Computed values

NaFe2Cl8 (space group No. 12)
functional: r2SCAN+U+rVV10
largest sphere-integrated spin magnetic moment: 3.83 Bohr magnetons

La2ZnMoO6 (space group P-1)
functional: r2SCAN+U
largest sphere-integrated spin magnetic moment: 1.07 Bohr magnetons

Ba2Ni(BO3)2 (space group R-3m)
functional: r2SCAN+U
largest sphere-integrated spin magnetic moment: 1.75 Bohr magnetons

TaFe2Pd9 (space group No. 123)
functional: r2SCAN
largest sphere-integrated spin magnetic moment: 3.64 Bohr magnetons

InRuSbO6 (space group No. 102)
functional: r2SCAN
largest sphere-integrated spin magnetic moment: 1.15 Bohr magnetons
relative energy of the lowest-lying non-altermagnetic spin structure (lowest altermagnet taken as zero): -5.9 meV per magnetic atom

Co4PtAl5 (space group No. 123)
functional: r2SCAN
largest sphere-integrated spin magnetic moment: 0.87 Bohr magnetons

K2NiCr2Se6 (space group C2/m)
functional: r2SCAN
largest sphere-integrated spin magnetic moment: 2.87 Bohr magnetons

Co4IrS8 (space group No. 12)
functional: r2SCAN
largest sphere-integrated spin magnetic moment: 0.34 Bohr magnetons

CoRh5 (space group No. 123)
functional: r2SCAN
largest sphere-integrated spin magnetic moment: 2.21 Bohr magnetons

NaLiFe2P2 (space group No. 99)
functional: r2SCAN
largest sphere-integrated spin magnetic moment: 2.54 Bohr magnetons

Zr3CoRh2 (space group Cmmm)
functional: r2SCAN
largest sphere-integrated spin magnetic moment: 1.67 Bohr magnetons

Ta2Nb5Co6 (space group No. 166)
functional: r2SCAN
largest sphere-integrated spin magnetic moment: 1.10 Bohr magnetons

V2MoZn (space group No. 65)
functional: r2SCAN
largest sphere-integrated spin magnetic moment: 1.24 Bohr magnetons

Rb3KMn2Cl8 (space group No. 164)
functional: r2SCAN+U+rVV10
largest sphere-integrated spin magnetic moment: 4.27 Bohr magnetons

CsMnBr2Cl (space group No. 123)
functional: r2SCAN+U+rVV10
largest sphere-integrated spin magnetic moment: 4.46 Bohr magnetons

iron(II) titanate (space group No. 1)
functional: r2SCAN+U
largest sphere-integrated spin magnetic moment: 3.42 Bohr magnetons
lab value: FeTiO3 (ilmenite, R-3): ordered moment = 4 μB (for Fe)